Computed values

According to harmonic transition-state theory on optB88-vdW//rev-vdW-DF2, the reaction Mo(CH2CHCH2)Cp(CO)2* → Mo(cyclo[CCHCHCHCH])(CH2CHCH2)(CO)2* + H* on Mo(110) precovered with 9.1 CO per nm² (in-plane cell area 1.75 nm²) (remark: the same calculation in rev-vdW-DF2 missed its lab check on clean surfaces' barriers; the barrier may be far too high, as the path may not begin at the reactant's lowest pose; any barrier to entering the layer is left out; may be too fast, as any rise to the separated fragments isn't counted) has a log10 of the unblocked reaction probability per gas-surface encounter at 300 °C (no blocking by the layer) of -4.1. According to harmonic transition-state theory on optB88-vdW//rev-vdW-DF2, the decomposition of TaBr5* to TaBr4* + Br* over silicon-terminated TaSi2(10-12) with preadsorbed chlorine (7.9 atoms/nm²) (in-plane cell area 1.53 nm²) (remark: the same calculation in rev-vdW-DF2 missed its lab check on clean surfaces' barriers; the surface itself rearranges; counts from the reactant's rearranged layer; the top may be too high, as its layer is in a higher form than the reactant's; may include a further rebuilding of the surface; may be too fast, as any rise to the separated fragments isn't counted) has a log10 of the unblocked reaction probability per gas-surface encounter at 300 °C (no blocking by the layer) of -9.0. At the harmonic transition-state theory on optB88-vdW//rev-vdW-DF2 level, AlCl3* dissociating to AlCl2* + Cl* on Al/Sc-terminated Al3Sc(111) at 2.5 acac/nm² (2.03 nm² cell, acac: acetylacetonate) (remark: the same calculation in rev-vdW-DF2 missed its lab check on clean surfaces' barriers; the barrier may be too high, as the path starts above the reactants' lowest state; may be too fast, as any rise to the separated fragments isn't counted) shows a log10 of the unblocked reaction probability per gas-surface encounter at 300 °C (no blocking by the layer) of 0.0. According to harmonic transition-state theory on rev-vdW-DF2, the cleavage of adsorbed SiH3Cl to adsorbed SiH3 plus adsorbed Cl on Ru/Si-terminated CsCl-type RuSi(110) precovered to 6.2 CO per nm² (in-plane cell area 0.97 nm²) (remark: this method missed its lab check on clean surfaces' barriers) has a log10 of the unblocked reaction probability per gas-surface encounter at 300 °C (no blocking by the layer) of -2.4. According to harmonic transition-state theory on rev-vdW-DF2, the reaction HCHO* → HCO* + H* on Ir(111) precovered with 7.8 Cl per nm² (1.03 nm² cell) (remark: this method missed its lab check on clean surfaces' barriers; the layer rearranges into a higher form than its reference, and a lower one may exist; the search may have missed a lower arrangement of the layer; any barrier to entering the layer is left out) has a log10 of the unblocked reaction probability per gas-surface encounter at 300 °C (no blocking by the layer) of -4.2. According to harmonic transition-state theory on r2SCAN+rVV10//rev-vdW-DF2, (CH3)2NNH2(a) → CH3N(CH2)NH2(a) + H(a) on Ru(0001) precovered with 1.3 2,4-dimethylpentadienyl/nm² (1.59 nm² cell, dmpd: 2,4-dimethylpentadienyl) (remark: the same calculation in rev-vdW-DF2 missed its lab check on clean surfaces' barriers; any barrier to entering the layer is left out; may be too fast, as any rise to the separated fragments isn't counted) has a log10 of the unblocked reaction probability per gas-surface encounter at 300 °C (no blocking by the layer) of 0.0. At the harmonic transition-state theory on RPBE//rev-vdW-DF2 level, Si2H6* dissociating to SiH3SiH2* + H* on Rh(111) at 2.5 Me-amd/nm² (1.57 nm² cell, Me-amd: N,N'-dimethylacetamidinate) (remark: the saddle has no imaginary mode on a rigid slab; the saddle is mainly another motion than the bond's breaking; further bonds break past the saddle) shows a log10 of the unblocked reaction probability per gas-surface encounter at 300 °C (no blocking by the layer) of -12.0. At the harmonic transition-state theory on RPBE//rev-vdW-DF2 level, the dissociation of adsorbed SiH4 into adsorbed SiH3 and adsorbed H on the Si-terminated (011) surface of IrSi (b < a < c setting) precovered with 8.9 Cl per nm² (in-plane cell area 1.57 nm²) (remark: any barrier to entering the layer is left out) shows a log10 of the unblocked reaction probability per gas-surface encounter at 300 °C (no blocking by the layer) of -14.8. According to harmonic transition-state theory on rev-vdW-DF2, the reaction NiCp(NO)* → Ni(NO)* + (Cp)* on Al/Ni-terminated NiAl(110) precovered with 22.4 Ni per nm² (in-plane cell area 0.94 nm²) (remark: this method missed its lab check on clean surfaces' barriers; the surface itself rearranges; the layer rearranges into a higher form than its reference, and a lower one may exist; only an estimate, as no saddle converged; may be too fast, as any rise to the separated fragments isn't counted) has a log10 of the reactive uptake coefficient per gas-surface collision at T = 300 °C of 0.0. At the harmonic transition-state theory on rev-vdW-DF2 level, WCl5(a) → WCl4(a) + Cl(a) on Si-terminated t-WSi2(112) predosed to a coverage of 5.6 I atoms/nm² (in-plane cell area 1.24 nm²) (remark: this method missed its lab check on clean surfaces' barriers; the layer has a lower arrangement that the search missed; the surface itself rearranges; the layer rearranges into a higher form than its reference, and a lower one may exist; may include a further rebuilding of the surface; any barrier to entering the layer is left out; may be too fast, as any rise to the separated fragments isn't counted) shows a log10 of the unblocked reaction probability per gas-surface encounter at 300 °C (no blocking by the layer) of -3.2. At the harmonic transition-state theory on RPBE//rev-vdW-DF2 level, the reaction Ru(chd)(CO)3* → Ru(chd)(CO)2* + CO* on Al-terminated RuAl(100) precovered with 14.9 Al per nm² (1.61 nm² cell, chd: 1,3-cyclohexadiene) (remark: the saddle has no imaginary mode on a rigid slab; the layer is metastable; may be too fast, as any rise to the separated fragments isn't counted) shows a log10 of the reactive uptake coefficient per gas-surface collision at T = 300 °C of -18.2. According to harmonic transition-state theory on optB88-vdW//rev-vdW-DF2, the dissociation of adsorbed Pt(CH2CHCH2)2 into adsorbed Pt(CH2CHCH2)(CH2CHCH) and adsorbed H on the Si-terminated (011) surface of PtSi (b < a < c setting) precovered with 5.7 I per nm² (in-plane cell area 1.58 nm²) (remark: the same calculation in rev-vdW-DF2 missed its lab check on clean surfaces' barriers; only an estimate, as no saddle converged; may be too fast, as any rise to the separated fragments isn't counted) has a log10 of the unblocked reaction probability per gas-surface encounter at 300 °C (no blocking by the layer) of -9.1.